DFT results

Formula, Symmetry, Case, Functional, Remark, Result
Pd4Ag3Cu, C2/m, "mercury-for-silver substitution (Hg(Ag)) (next to 4 Ag and 8 Pd), 1 out of 12", PBEsol, -, density of electronic states g(E) within roughly 0.4 eV on either side of the Fermi level 0.625 states/eV per atom
Ni6Au2Sn9Pb3, Pm, -, HSE06, -, density of electronic states g(E) within roughly 0.4 eV on either side of the Fermi level 0.332 states/eV per atom
RhPdCu6, P4/mmm, "neutral rhodium-on-copper antisite defect (Rh(Cu)) (next to 8 Cu, 2 Pd and 2 Rh), 32-atom supercell", PBEsol, -, density of electronic states g(E) within roughly 0.4 eV on either side of the Fermi level 0.747 states/eV per atom
Hf3Zr3MnSn2, P-62m, "arsenic-for-tin substitution (As(Sn)), doped with 25% arsenic", PBEsol, -, density of electronic states g(E) within roughly 0.4 eV on either side of the Fermi level 0.972 states/eV per atom
Sn2S3Te, P1, -, rVV10, -, density of electronic states g(E) within roughly 0.4 eV on either side of the Fermi level 0.238 states/eV per atom
TiCoSi, P31m, "Rh substituting for Ti, 1 in 9", HISS, -, density of electronic states g(E) within roughly 0.4 eV on either side of the Fermi level 0.249 states/eV per atom
LaYPS, R3m, "neutral vacant sulfur site (Va(S)), 52-atom supercell", r2SCAN+SOC, -, density of electronic states g(E) within roughly 0.4 eV on either side of the Fermi level 0.346 states/eV per atom
Co8Pt, I4/mmm, "neutral Co vacancy (next to 10 Co and 2 Pt), 27-atom cell", r2SCAN, -, density of electronic states g(E) within roughly 0.4 eV on either side of the Fermi level 0.789 states/eV per atom; spin polarisation of the electronic states near the Fermi level -63.86 %; total spin moment per cell 45.07 μ_B; largest on-site spin moment 2.070 μ_B
NiAl6, P-1, -, PBEsol, -, density of electronic states g(E) within roughly 0.4 eV on either side of the Fermi level 0.383 states/eV per atom
V3Mo3Sb2, R32, "W substituting for Mo, 1 in 12", r2SCAN, -, density of electronic states g(E) within roughly 0.4 eV on either side of the Fermi level 0.610 states/eV per atom
2H-NbSe2, -, "magnesium-for-niobium substitution (Mg(Nb)), 1 out of 8", MVS, -, density of electronic states g(E) within roughly 0.4 eV on either side of the Fermi level 0.571 states/eV per atom
Sc2IrNi3, R-3m, "neutral vacant iridium site (Va(Ir)), 24-atom supercell", r2SCAN+rVV10, -, density of electronic states g(E) within roughly 0.4 eV on either side of the Fermi level 0.839 states/eV per atom
MnFe2Co4Pd2, P3m1, "nickel-for-palladium substitution (Ni(Pd)) (site 2 of 2), doped with 12.5% nickel", LDA, -, density of electronic states g(E) within roughly 0.4 eV on either side of the Fermi level 1.308 states/eV per atom; spin polarisation of the electronic states near the Fermi level -37.40 %; total spin moment per cell 62.72 μ_B; largest on-site spin moment 2.891 μ_B
Ti6Rh7Al16, Fm-3m, "Mn substituting for Ti, 1 in 6", SOGGA, -, density of electronic states g(E) within roughly 0.4 eV on either side of the Fermi level 0.445 states/eV per atom
In4FeRu3Ga4, Imm2, -, PBEsol, -, density of electronic states g(E) within roughly 0.4 eV on either side of the Fermi level 0.497 states/eV per atom; spin polarisation of the electronic states near the Fermi level 7.80 %; largest on-site spin moment 1.220 μ_B
1T-TiSe2, P-3m1, -, optPBE-vdW, -, density of electronic states g(E) within roughly 0.4 eV on either side of the Fermi level 0.344 states/eV per atom
Hf3Zr2Ge3, P63/mcm, "scandium-for-zirconium substitution (Sc(Zr)), 1 out of 8", r2SCAN+SOC, -, density of electronic states g(E) within roughly 0.4 eV on either side of the Fermi level 0.485 states/eV per atom
HfNb2Mo8, C2/m, -, HSE06, -, density of electronic states g(E) within roughly 0.4 eV on either side of the Fermi level 0.471 states/eV per atom
YNiAl2, Cmcm, -, vdW-DF3-opt2, -, density of electronic states g(E) within roughly 0.4 eV on either side of the Fermi level 0.473 states/eV per atom
Ta3Nb4N7, Amm2, "hafnium-for-niobium substitution (Hf(Nb)) (site 4 of 4), doped with 12.5% hafnium", HSE06, -, density of electronic states g(E) within roughly 0.4 eV on either side of the Fermi level 0.155 states/eV per atom
Ta2Ru, P-3m1, "niobium-for-tantalum substitution (Nb(Ta)) (next to 5 Ru and 3 Ta), 1 out of 24", PBEsol, -, density of electronic states g(E) within roughly 0.4 eV on either side of the Fermi level 0.525 states/eV per atom
Ti2VMoC4, R3m, "aluminum-for-titanium substitution (Al(Ti)) (site 1 of 2), 1 out of 8", HSE06, "doubtful: the cells may differ in a second way, such as a distortion that only some of them made, so their differences needn't come from the stated change", density of electronic states g(E) within roughly 0.4 eV on either side of the Fermi level 0.210 states/eV per atom
Pu2ZnGa3, R-3m, -, LDA, -, density of electronic states g(E) within roughly 0.4 eV on either side of the Fermi level 1.696 states/eV per atom; spin polarisation of the electronic states near the Fermi level 74.03 %; largest on-site spin moment 4.846 μ_B
Ta2Si, I4/mcm, "manganese-for-silicon substitution (Mn(Si)), 1 out of 8", HSE06, -, density of electronic states g(E) within roughly 0.4 eV on either side of the Fermi level 0.439 states/eV per atom